Crystal, Symmetry, System, Theory, Remark, Result
bare W(110), -, "reaction OH* → O* + H* (ligand's decomposition on a metal; following H2O → OH* + H), 1.13 nm² cell", r2SCAN+rVV10, not checked against measurements, reaction energy -1.33 eV
monoclinic ZrO2, "P2_1/c, No. 14", "interstitial Sb diffusion, path: the lowest for long-range travel within one plane, charge -1", HSE, a rival form or path lies close; not checked against measurements, lowest principal value of the saddle's elastic dipole less the ground state's orientation average (positive if it expands the crystal) 2.6 eV; middle principal value of the saddle's elastic dipole less the ground state's orientation average (positive if it expands the crystal) 16.3 eV; highest principal value of the saddle's elastic dipole less the ground state's orientation average (positive if it expands the crystal) 20.3 eV
unsupported (0001) nanosheet of 6 cation layers taken from the wurtzite polymorph of AlN (P6_3mc), -, "2×2 supercell, 1 OH⁻ adsorbed on the positive surface and as many H⁺ on the negative surface per 33 Å² cell", r2SCAN+rVV10, not checked against measurements; it may have no barrier to the lower form; only metastable, spacing between cation layers 1 and 2 (counted from the polarization's positive face) 2.451 Å; spacing between cation layers 2 and 3 (counted from the polarization's positive face) 2.594 Å; spacing between cation layers 3 and 4 (counted from the polarization's positive face) 2.322 Å; spacing between cation layers 4 and 5 (counted from the polarization's positive face) 2.380 Å; spacing between cation layers 5 and 6 (counted from the polarization's positive face) 2.286 Å
"hydroxylated monoclinic HfO2(-111), with 2.3 terminal OH and 2.3 bridging OH per nm²", -, "reaction O-AlMe(OiPr)* + H2O → O-Al(OH)(OiPr)* + CH4 (co-reactant's ligand exchange; following O-H* + AlMe2(OiPr) → O-AlMe(OiPr)* + CH4; the grafted Al is bonded to one O and one OH of the surface), 1.31 nm² cell", HSE06-D3(BJ)//r2SCAN+rVV10, r2SCAN+rVV10 missed its lab check on barriers; a higher saddle may lie on the way; the barrier may be largely the molecule's release from another site, activation barrier (from the adsorbed state) 1.81 eV; transition-state energy (relative to the separated reactants) 0.49 eV; reverse barrier (from the adsorbed products) 2.14 eV
titanium diboride (TiB2), P6/mmm, Zn incorporated on the B sublattice, PBEsol on r2SCAN geometries, not checked against measurements; may not be converged with the cell's size, solution energy (against bulk Zn and bulk B) 4.11 eV
α-AlF3(01-12) carrying one AlF3 adspecies, -, "reaction Al(OH)2* + F* → AlF(OH)2(g) at the added Al atom (originally bonded to 5 F), periodic surface cell, 1.92 nm² in area", rev-vdW-DF2//r2SCAN+rVV10, not checked against measurements, desorption energy of the etch product 3.61 eV
bixbyite In2O3, Ia-3, "Zr on In's site next to interstitial F, charge +1, spin 1/2, on the In site with 6 O at a mean 2.19 Å, about C1 symmetry, nucleus: In with 6 O at 2.11 to 2.33 Å, 2.33 Å from the atom with the most spin", r2SCAN on HSE06 geometries, "a lower, rearranged state exists; the isotropic part lacks core polarization", isotropic ¹¹⁵In hyperfine coupling a -41.9 MHz; axial ¹¹⁵In hyperfine coupling b (A∥ = a + 2b) -1.34 MHz
a-In–Ga–Zn–O with cation ratio In:Ga:Zn = 1:4:1, -, "Zn atom (bonded to 4 O; 2.98 Å from the defect) at interstitial H (charge -1; as a hydroxyl; nearest metals Ga at 2.4 Å, Zn at 2.5 Å, Ga at 2.8 Å, In at 2.8 Å and Zn at 3.0 Å)", HSE06 on r2SCAN geometries, "such values missed their lab check; a learned potential made the glass; metals trap two of the electrons, and in HSE06 such forms are almost never as stable as charge +1", quadrupole coupling C_Q of ⁶⁷Zn -30.9 MHz
polar orthorhombic (Pca21) HfO2 with La on 6.25% of the cation sites and compensating vacancies on 1.56% of the O sites, -, "clamped to the polar phase's (001) plane at +1% biaxial strain, in its own lowest orientation, one quasi-random Hf30La2O63 cell", r2SCAN+rVV10, not checked against measurements, shortest edge of the pseudocubic cell 5.024 Å; middle edge of the pseudocubic cell 5.094 Å; longest edge of the pseudocubic cell 5.316 Å
InSb (F-43m) with Se on 6.25% of the Sb sites (9.0×10²⁰ cm⁻³), -, "periodic array of neutral dopants, at the undoped r2SCAN+rVV10 lattice, no spin-orbit coupling", HSE06 on r2SCAN geometries, not checked against measurements; the sampled k-points may miss some valleys, Fermi level above the conduction band edge (undoped host with as many electrons in jellium) 1.131 eV
one CO molecule on free-standing monolayer 1H-MoS2 with a hole of one ring (three Mo and three S columns), -, -, rev-vdW-DF2 on r2SCAN+rVV10 geometries, "r2SCAN+rVV10 missed its lab check on the few such cases measured; the empty sheet may be in a higher spin state; one such state, which may not be the lowest", energy relative to the free gas (chemisorbed) -1.66 eV
rutile GeO2 (P42/mnm) with Sn on 2.08% of the Ge sites (7.5×10²⁰ cm⁻³), -, "periodic array of neutral dopants, at the undoped r2SCAN lattice, no spin-orbit coupling", TASK on r2SCAN geometries, not checked against measurements, shift of the valence band edge on doping (aligned at the host's cores) -0.008 eV; spectral weight kept by the valence band edge 99 %; share of the valence band edge on Sn 0.0 %; shift of the conduction band edge on doping (aligned at the host's cores) 0.042 eV; spectral weight kept by the conduction band edge 100 %; share of the conduction band edge on Sn 1.0 %
wurtzite BeO, P63mc, "In on Be's site, charge +1", HSE06 (partly with r2SCAN force constants) + T-matrix, "not checked against measurements; the defect's scattering is probably a little low; a charged defect's resonance can depend on the cell's size; from a small supercell, whose images affect the defect strongly", "lowest resonant phonon-scattering frequency (sharp or broad, from the scattering phase shifts) 3.6 THz"
Ge–N bond cleavage in GeF3-NHGe(OH)3 (a cluster model of an oxidized germanium nitride surface) by HCl in aqueous solution, -, "1 M pre-complexed etchant, +3 explicit H2O, associative route", r2SCAN-D4/SMD//B3LYP-D4, "this method missed its lab check; no saddle was found, so a constrained structure stands in for it", "Gibbs energy of the fifth transition state relative to the separated reactants (Ge-N breaks, 25 °C) -26.4 kJ/mol"
the reaction WBr5* + H* → WBr4* + HBr* on Si-terminated tetragonal WSi2(112) precovered with 7.2 H per nm², -, 1.24 nm² cell, harmonic transition-state theory on RPBE//rev-vdW-DF2, "the layer rearranges into a higher form than its reference, and a lower one may exist; the barrier may be too high, as the path starts above the reactants' lowest state; may be too fast, as any rise to the separated fragments isn't counted", "log10 of the forward rate constant in s⁻¹ (200 °C, per site at unit coverages) -8.7; log10 of the forward rate constant in s⁻¹ (300 °C, per site at unit coverages) -4.8; log10 of the forward rate constant in s⁻¹ (400 °C, per site at unit coverages) -2.1"
"loss of one H atom from adsorbed AlH2(CH2CHCH2) to the surface, forming AlH(CH2CHCH2)* and H*, on Al-terminated Ni2Al3(10-11)", -, -, r2SCAN+rVV10//rev-vdW-DF2, "the same calculation in rev-vdW-DF2 missed its lab check; the barrier may be too low, as DFT didn't follow the whole path", activation barrier from the adsorbed reactant 0.71 eV; energy of the transition state relative to the gas-phase reactant -2.20 eV
ZnTe, F-43m, Pb on Zn's site, DD-RSH-CAM, a charge may not be stable; a further charge may be stable, lowest stable charge -2 e
amorphous SiO2 with 4.1 OH per nm², -, "band of the rock of CH3 bonded to Si (the higher in wavenumber of 2 such; 2 modes per cell) at the reacting site after the step O-H* + SiMe3(OEt) → O-SiMe2(OEt)* + CH4, 1.5 nm² cell", r2SCAN+rVV10, "not checked against measurements; one small patch, and a learned potential made the glass; the product may have lower forms", "infrared intensity (per cell, field normal to the surface) 45 km/mol"
a-In–Ga–Zn–O with cation ratio In:Ga:Zn = 1:3:6, -, "O atom (bonded to 1 In, 1 Ga and 2 Zn; 3.52 Å from the defect) (the higher in shift of 2 such) at interstitial H (charge +1; as a hydroxyl; nearest metals Ga at 2.4 Å, Ga at 2.5 Å, Zn at 2.8 Å, In at 3.4 Å and Zn at 3.5 Å)", r²SCAN, "not checked against measurements; a learned potential made the glass; without the cell's charged background, about 0.2 eV higher per unit of positive charge; with the core hole its sign may differ", initial-state O 1s binding-energy shift (relative to its element's mean in the defect-free film) 0.66 eV; initial-state O 1s binding-energy shift (relative to the same atom without the defect) 0.25 eV
HfN, "Fm-3m, No. 225", Fe-on-N substitution (Fe(N)), r²SCAN, not checked against measurements, solution energy (against bulk Fe and N2) 6.46 eV
gas-phase reaction CpIn + CH3SH → In(CH3S) + C5H6, -, -, transition-state theory with Eckart tunneling on PW6B95-D3(BJ)//ωB97X-D3(BJ), the same calculation in ωB97M-V missed its lab check on rates, "log10 of the rate constant in cm³ molecule⁻¹ s⁻¹ (100 °C, high-pressure limit) -22.2; log10 of the rate constant in cm³ molecule⁻¹ s⁻¹ (200 °C, high-pressure limit) -20.4; log10 of the rate constant in cm³ molecule⁻¹ s⁻¹ (300 °C, high-pressure limit) -19.2; log10 of the rate constant in cm³ molecule⁻¹ s⁻¹ (400 °C, high-pressure limit) -18.3"
perovskite BaTiO3 with 4 Nd for Ba and 4 Al for Ti in 8 formula units, -, "one quasi-random cell, stress-free, space group Cc", GGA-PBEsol, not checked against measurements; 4f levels left out, theoretical band gap 2.37 eV
"monolayer-H-terminated 4H-SiC(000-1), one H per surface C atom, after adsorbing 3.1 HF per nm²", -, "reaction HF(g) → HF(surface, split or whole), periodic surface cell, 0.98 nm² in area", RPA@PBEsol//r2SCAN+rVV10, "r2SCAN+rVV10 missed its lab check on metals; a rebuilt layer, which a real surface needn't reach; on the hexagonally stacked one of this polytype's two terraces", mean reaction energy (from zero up to this coverage) -1.17 eV
gas-phase reaction RuH2F3 + H2 → RuH3F2 + HF, -, -, ωB97X-D3(BJ), -, H-H distance (reacting bond in the second reactant) 0.76 Å; H-H Mayer bond order (reacting bond in the second reactant) 1.00
clean Ru(0001) surface, -, "band of the rock of CH3 bonded to C (mixed with the twist of CH2 bonded to C and Zn; the highest in wavenumber of 4 such; one mode per cell) at the reacting site before the step ZnEt* → Zn* + Et* (earlier: ZnEt2 dissociates at its bond to Et), computational cell 1.0 nm² in area", r2SCAN+rVV10, -, share of the named motion in the band 46 %
pristine β-Ga2O3(010), -, "C atom (in C4H12NSi; bonded to 3 H and N; 2.5 Å above the adsorbate-free surface's top heavy atom) of reacted SiMe2(NMe2)2 (split into C4H12NSi (on Ga and O) and C2H6N (on Ga)), surface concentration Γ = 0.73 nm⁻²", r2SCAN ΔSCF on r2SCAN+rVV10 geometries, "not checked against measurements; the surface is metastable, as it has a lower form; other products may be lower", core-level C 1s binding-energy shift (relative to C bonded to 3 H and N in gaseous SiMe2(NMe2)2) 1.05 eV; initial-state part of the C 1s shift (relative to C bonded to 3 H and N in gaseous SiMe2(NMe2)2) 2.13 eV; final-state (screening) part of the C 1s shift (relative to C bonded to 3 H and N in gaseous SiMe2(NMe2)2) -1.08 eV
polar orthorhombic (Pca21) Hf0.5Zr0.5O2 with Se on 1.56% of the anion sites, -, "stress-free, one quasi-random Hf16Zr16O63Se cell, uniform polarization reversal with the polar and spacer layers swapping roles", r²SCAN, not checked against measurements, "energy of the reversed state relative to the start, with the dopants left in place 24.9 meV per formula unit; spontaneous polarization (half the charge switched along c) 48.3 μC/cm²"
elementary step CH3OH* → CH2OH* + H* on O-covered Mo(110) with 10.7 preadsorbed O atoms per nm², -, slab area 1.12 × 10⁻¹⁴ cm² per cell, harmonic transition-state theory on rev-vdW-DF2, this method missed its lab check on clean surfaces' barriers; the layer has a lower arrangement that the search missed, log10 of the forward rate constant in s⁻¹ (200 °C) 1.2; log10 of the forward rate constant in s⁻¹ (300 °C) 3.1; log10 of the forward rate constant in s⁻¹ (400 °C) 4.4
reaction HfCpCl3* + SiCl3* → HfCpCl2* + SiCl4* on Si-terminated HfSi(210) (axes b < c < a), -, -, rev-vdW-DF2, this method puts whole depositions too far uphill, reaction energy (each species adsorbed separately) 1.93 eV
an extra Ir atom in amorphous WO3, -, "charge +2, mean over cells' lowest sites", r²SCAN, this method missed its lab check; a learned potential made the glass; charge or spin leaves the guest in some cells, distance from Ir to its nearest atom 1.94 Å
CH3C(C)CH* dissociation into CH3CC* and CH* on the Al/Ru-terminated RuAl(110) surface, -, -, rev-vdW-DF2, this method missed its lab check, activation barrier from the adsorbed reactant 0.75 eV
"initially bare rutile TiO2(110), after replacing 0.9 O per nm² by S", -, "periodic surface cell, 1.15 nm² in area", r2SCAN+rVV10, sensitive to the slab's thickness, number of broken back bonds in the cell 0